DFT results

## VWGe2Si2 (C2/m), on the lattice of TaWGe2Si2
r²SCAN results
density of states within about 0.2 eV of the Fermi level: 0.358 states/eV per atom
Drude plasma energy (mean over directions): 3.652 eV
resistivity times mean free path, ρλ (mean over directions): 17.38 10⁻¹⁶ Ω m²

## WPt3 (Pm-3m)
HSE results
density of states within about 0.2 eV of the Fermi level: 1.263 states/eV per atom
mean Fermi velocity: 3.262 10⁵ m/s